r2SCAN on HSE06 geometries gives a Mo-on-Al substitution (MoAl) in 2H-AlN (charge 0, spin 1/2, about Cs symmetry, nucleus: Al with 4 N at 1.87 to 1.89 Å, 3.19 Å from the atom with the most spin, mean of 2 alike) (remark: the ground state is unsure) a ²⁷Al C_Q of -1.84 MHz and an integrated spin magnetization in the atom's Voronoi volume of 0.005 electrons.